Computed values

## Sr₂TiRuO₆ (I4/m, tetragonal), uniaxially strained by +3% along [001], zero transverse strain
DFT-PBE results
magnetization M: 0.20 μB per atom

## SrSc2NiO5 (I4/mcm)
PBE+U results
magnetization M: 0.22 μB per atom

## CaMnAsBi (I4/mmm, tetragonal), +3% isotropic strain within the (001) plane
DFT (LDA) results
magnetization M: 0.00 μB per atom

## alpha-Sr2VO4 (I4/mmm), +1.5% biaxial strain in the (110) plane
SCAN results
magnetization M: 0.14 μB per atom